{"compound": "PbIn2O5", "space_group": "Cmcm", "method": "the Wannier-Mott model (on r²SCAN's masses and permittivity)", "remark": "by the Wannier-Mott model", "theoretical Eb of the optical-gap exciton [eV]": 0.10}
{"compound": "ScInS3", "space_group": "I41/amd", "method": "the Wannier-Mott model (on r²SCAN's masses and permittivity)", "remark": "by the Wannier-Mott model", "theoretical Eb of the optical-gap exciton [eV]": 0.12}